First-principles data

1. clean W(110), reaction [C2H3O2]* + AlMe2(OiPr) → Me* + [C2H3O2]AlMe(OiPr)* (AlMe2(OiPr) = isopropoxodimethylaluminium) at a full inhibitor layer of acetic acid (bound by AcOH → C2H3O2* + ½ H2; 7.4 per nm²), 1.48 nm² cell: optB88-vdW//r2SCAN+rVV10 (remark: not checked against measurements) reaction energy (from the separated reactants to the adsorbed products) 0.36 eV
2. beta-Si3N4 (space group P63/m), Mn on Si's site, net spin 3 μB at charge 0 and 4 μB at charge -1: r2SCAN (remark: such values missed their lab check) relaxation energy (charge 0, from the geometry of charge -1) 0.71 eV, Huang Rhys factor (charge 0, from the geometry of charge -1) 10, effective phonon energy (charge 0, along the 0/-1 configuration coordinate) 58 meV, relaxation energy (charge -1, from the geometry of charge 0) 0.77 eV, Huang Rhys factor (charge -1, from the geometry of charge 0) 11, effective phonon energy (charge -1, along the 0/-1 configuration coordinate) 59 meV
3. Ca₅Pt₂ (space group C2/c), r2SCAN structure, axes b < c < a: r2SCAN + spin-orbit coupling mean Fermi velocity 3.57 ×10⁵ m/s
4. hydroxylated β-Ga₂O₃(010) with 5.8 terminal and 5.8 bridging OH/nm², reaction O-H* + SnMe(NMe2)3 → O-SnMe(NMe2)2* + HNMe2 (first ligand exchange), 1.37 nm² cell: rev-vdW-DF2//r2SCAN+rVV10 (remark: not checked against measurements) adsorption energy before reaction (negative if bound) -1.11 eV, reaction energy (from the separated reactants to the separated products) -0.66 eV, reaction energy (from the separated reactants to the separated products, at the best site found) -1.31 eV, reaction energy (from the separated reactants to the adsorbed products, before desorption) -1.55 eV, desorption energy of the gaseous product 0.89 eV